Calculated properties

compound	space group	system	method	computed Eg [eV]
CsKCd₂SPo₂	Cm, monoclinic	+3.6% biaxial strain in the (001) plane, other dimensions held	DFT (r2SCAN)	1.34
Ru₇Pd	Im-3m, cubic	on the lattice of Fe7Pd	hybrid DFT (HSE06)	0.00
NaBaAs	F-43m	-	hybrid DFT (HSE06)	1.58
MgZn₄Se₅	I-4m2, tetragonal	on the lattice of MgZn4S5	hybrid DFT (HSE06)	3.27
Ir₃Ga₂Al	P4/mmm, tetragonal	+0.75% biaxial strain in the (001) plane	DFT (PBEsol)	0.00
Zn8SeTe7	P3m1	-3% biaxial strain in the (10-10) plane	hybrid DFT (HSE06)	1.55
Al₅PAsSb₃	Imm2, orthorhombic	at 2 GPa	evGW0@r2SCAN	1.68
Nb₂Ni	I4/mcm, tetragonal	+2.4% biaxial strain in the (100) plane	vdW-DF3-opt2	0.00
MgBeHg₂Te₄	I-42m, tetragonal	-	EV93	1.03
FeRhF₆	R-3, rhombohedral	-	hybrid DFT (HSE06)	3.04
Na₂LaBiTeS₃	Pm, monoclinic	-0.5% uniaxial strain along [001]	GW (G0W0 from r2SCAN)	2.77
AuAlSe₂	I-42d, tetragonal	-	evGW@r2SCAN	1.25
Al₂PSb	Cm, monoclinic	-	BLYP	1.07
MoIrSi	Imma, orthorhombic	on the lattice of MoIrAl	rVV10	0.00
Ag₂CdGeSe₃S	Cm, monoclinic	-	hybrid DFT (HSE06)	1.03
Al₃CuNi₂	Imma, orthorhombic	-	hybrid DFT (HSE06)	0.00